Calculated properties

With r2SCAN, we obtain for CuAsO4 (I-4) a distance to the convex hull of 124 meV per atom, a cohesive energy (E_coh) of 3.92 eV atom⁻¹ and a crystallographic density Dx of 4.40 g cm⁻³.
With r²SCAN+U, we obtain for Na3LiCuTeO6 (C2) a distance to the convex hull of 10 meV per atom, a crystallographic density Dx of 4.61 g cm⁻³ and a ΔEf with SOC of -1.658 eV atom⁻¹.